We ran rev-vdW-DF2 on the first-order saddle point for P diffusion into the Si-terminated tetragonal MoSi2(112) surface (1.2 P/nm², most stable surface site ↔ most stable subsurface site within the top 2.15 Å) (remark: the saddle leads to a state with a displaced host atom) and found that its largest shift in a host atom's position is 1.40 angstrom and its energy penalty for host lattice deformation is 5.08 eV.
We ran rev-vdW-DF2 on the transition state for diffusion of F into the Ni-terminated δ-Ni2Si(100) surface (axes b < a < c, the most weakly bound atom of an adsorbed layer of 9.6 F atoms/nm² (5 per cell), with the others left on the surface, between its most stable site on the surface and that up to 2.15 Å deep) (remark: the layer reconstructs the surface, and other reconstructions may be lower; the saddle leads to a state with another adatom moved) and found that its largest F-induced displacement of a host atom (all F atoms in the cell combined) is 1.22 angstrom and its lattice distortion energy of the host per cell, induced by all F atoms together is 2.46 eV.